DFT results

DFT-r2SCAN predicts that AuGd4LiO8 in Cmmm has an Au-site V_zz of 27.2 ×10²¹ V/m² and a (V_xx − V_yy)/V_zz at the Au site of 0.00.
DFT-r2SCAN gives the Mössbauer hyperfine parameters of 193Ir in In6IrCa in P4/mmm a Mössbauer quadrupole splitting of iridium of -0.24 mm/s, an Ir-site V_zz of -1.54 ×10²¹ V/m² and a (V_xx − V_yy)/V_zz at the Ir site of 0.00.
DFT-r2SCAN gives IrCeGe in Pnma an Ir-site V_zz of 28.1 ×10²¹ V/m², a (V_xx − V_yy)/V_zz at the Ir site of 0.15, an abs(C_Q) for Ir of 555 MHz, a highest-frequency Ir NQR line of 278 MHz and a Ge-site V_zz of 7.79 ×10²¹ V/m².
DFT-r2SCAN gives SnAuAg2 in I-4m2 an Au-site V_zz of 2.38 ×10²¹ V/m², a (V_xx − V_yy)/V_zz at the Au site of 0.00, an abs(C_Q) for Au of 31.5 MHz and a highest-frequency Au NQR line of 15.8 MHz.